First-principles data

At the DD-RSH-CAM level, the point defect Si_Zn in cubic ZnTe (remark: a charge may not be stable) shows a lowest stable charge of -2 e. At the rev-vdW-DF2 level, the formation of Si(CH3)(OC(CH3)(CHC(CH3)(O)))* and CH3* from Si(CH3)2(OC(CH3)(CHC(CH3)(O)))* on the Ir(111) slab (remark: this method missed its lab check) shows an activation barrier from the adsorbed reactant of 0.27 eV. According to CCSD(T)//ωB97X-D3(BJ), the formation of the MoF3Cl2⁺/F⁻ ion pair in electron collisions with free MoF4Cl2 molecules (remark: not checked against measurements; some of this molecule's thresholds have a large triples correction) has a thermochemical threshold energy at 0 K of 9.43 eV. According to HSE06 on r2SCAN geometries, an In atom (bonded to 5 O; to 6 O without the defect; 2.45 Å from the defect) at an O vacancy (charge 0; the missing O was bonded to 2 In and 1 Zn; nearest metals Zn at 1.6 Å, In at 1.9 Å, In at 2.5 Å, Ga at 3.0 Å and Ga at 3.5 Å) in InGaZnO4 (amorphous, low density, 4.75 g/cm³) (remark: such values missed their lab check, which had only other elements; a learned potential made the glass) has a quadrupole coupling C_Q of ¹¹⁵In of 122 MHz. At the PBEsol on rescaled r2SCAN geometries level, a freestanding 0.59 nm (101) film of tetragonal molybdenum silicide MoSi2 [I4/mmm, no. 139] (6 atomic layers, both faces Si-terminated and cut 0.99 Å above the next Mo layer, with 7.4 H atoms/nm² adsorbed in an ordered layer on the top face) shows a density of states at the Fermi level (per atom of the conductor) of 0.418 states/(eV atom). At the RPBE + Boltzmann transport with electron-phonon scattering level, cubic intermetallic LaIn3 [Pm-3m, no. 221] (remark: the same calculation in r2SCAN missed its lab check on Hall coefficients for a constant mean free path) shows an ordinary weak-field Hall coefficient at 295 K (negative if electron-like) of -2.65 ×10⁻¹⁰ m³/C and a phonon-limited Hall mobility at 295 K of 13 cm²/(V s). At the r²SCAN level, an In atom (bonded to 6 O at 2.08 to 2.30 Å) in amorphous 3:1:1 indium-gallium-zinc oxide (defect-free, quenched sample 3) (remark: such values missed their lab check, which had only other elements; a learned potential made the glass) shows a quadrupole coupling C_Q of ¹¹⁵In of -189 MHz and a field-gradient asymmetry η of 0.44. At the ωB97M-V/SMD//B3LYP-D4 level, the reaction of aqueous OH⁻ with the arsenic-doped oxide model cluster Si(OH)3-OAs(OH)2 that breaks the Si–O bond (3 further explicit waters, etchant at 1 mol/L, associative path) (remark: this method missed its lab check) shows a Gibbs energy of the reactant complex relative to the separated reactants (25 °C) of -15.2 kJ/mol, a Gibbs energy of the first transition state relative to the separated reactants (Si-O forms and H transfer, 25 °C) of 25.6 kJ/mol, a Gibbs energy of the intermediate relative to the separated reactants (adduct, 25 °C) of 6.5 kJ/mol, a Gibbs energy of the second transition state relative to the separated reactants (Si-O breaks, 25 °C) of 17.6 kJ/mol and a Gibbs energy of the product complex relative to the separated reactants (25 °C) of -10.1 kJ/mol.